Computed values

## C40 NbSi₂, (213̄1) surface plane
r2SCAN results
surface energy σ: 2.2 J/m^2

## Bi₂Sc₃S (Immm, #71), (010) surface plane
r2SCAN results
surface energy σ: 0.5 J/m^2

## In₂Au₆Cu (P4₂/mnm, #136), (301) surface plane
r2SCAN results
surface energy σ: 0.8 J/m^2

## Ta4NbGe3 (I4/mcm), (001) surface
r2SCAN results
surface energy σ: 2.0 J/m^2

## Ba₃SiO₅ (I4/mcm, #140), (101) surface plane
r2SCAN results
surface energy σ: 0.8 J/m^2

## kesterite ZnAg₂SiS₄, (123) surface plane
r2SCAN results
remark: perhaps lowered by a distortion
surface energy σ: 0.5 J/m^2

## Zr₃Hf₂N₄ (C2/m, #12), (301) surface plane
r2SCAN results
surface energy σ: 1.7 J/m^2

## InMgHo (P6̄2m, #189), (213̄1) surface plane
r2SCAN results
surface energy σ: 1.2 J/m^2

## α-VBiPbO₅, (101̄) surface plane
r2SCAN results
surface energy σ: 0.4 J/m^2

## AlIn₁₅Sb₁₆ (Cm, #8), (001) surface plane
r²SCAN+rVV10 results
surface energy σ: 0.5 J/m^2

## Hf₄N₃ (R3̄m, #166), (0001) surface plane
r2SCAN results
surface energy σ: 2.1 J/m^2

## Ru₂Cu₃LiO₆ (C2/m, #12), (110) surface plane
r2SCAN results
remark: may be polar
surface energy σ: 1.1 J/m^2

## YHgIn (P-62m), (21-31) surface
r2SCAN results
surface energy σ: 1.0 J/m^2

## Au₅Sr₇ (C2/m, #12), (203̄) surface plane
r2SCAN results
surface energy σ: 0.5 J/m^2

## Pd₂TmSi (Pnma, #62), (211) surface plane
r2SCAN results
surface energy σ: 1.5 J/m^2

## Ca₂NBr (R3̄m, #166), (101̄7) surface plane
r2SCAN results
surface energy σ: 0.6 J/m^2